According to rev-vdW-DF2, CH3O(a) → CH3(a) + O(a) on the Mo(321) facet (remark: not checked against measurements) has a reaction energy for separately adsorbed reactants and products of -1.35 eV.

At the ωB97M-V//r2SCAN+rVV10 level, the reaction N-H* + AlMe3 → N-AlMe2* + CH4 (first ligand exchange) on AlN(10-10) fully covered by NH2 on the top Al sites and H on the top N sites, one per site (A = 0.93 nm² per surface cell) (remark: not checked against measurements; other bonds change too) shows a reaction energy ΔE, separated reactants → separated products of -1.26 eV and an energy of reaction from isolated reactants to adsorbed products, before any product desorbs of -1.22 eV.

At the HSE06-D3(BJ)//r2SCAN+rVV10 level, the reaction MoH(C5H5)2* + H2 → MoH2(C5H5)* + CpH on amorphous SiO2 with 4.1 OH per nm², carrying the product of O-H* + MoCp2H2 → O-MoH(C5H5)2* + H2 (1.45 nm² cell) (remark: not checked against measurements; one patch of a glass that a learned potential made; the precursor's own reaction is doubtful; the slab has a lower form) shows an overall reaction energy, separated reactants to separated products of 1.97 eV.

According to rev-vdW-DF2, SiCl3CH3(a) → SiCl2CH3(a) + Cl(a) on the W(110) facet (remark: not checked against measurements) has a reaction energy for separately adsorbed reactants and products of -2.43 eV.